Calculated properties

According to DFT (PBEsol), a thin (100)-oriented layer of La2Pd2Sn (with a thickness of about 12 Å, orientation given in the ordered crystal's own axes) has an a of 3.906 Å, a cell parameter along the b axis of 7.806 Å, an average nearest-neighbor distance of 2.884 Å and a thickness excluding van der Waals radii of 10.20 Å.

According to r2SCAN meta-GGA, the (100) surface of Ga3NAsSb (Imm2) (3.7 Å film) has a work function of 4.50 eV.

At the DFT (PBEsol) level, a thin (100)-oriented layer of BFeIr (thickness ≈ 8 Å, indices referred to the ordered cell, Co substituted for the outermost Fe) shows a magnetic moment per atom of 0.75 Bohr magnetons per atom.

According to DFT (PBEsol), a (10-10) slab of Ga3NiRu2Zr3 (P-62m, hexagonal) (6.1 Å thin film) has a work function of 3.76 eV.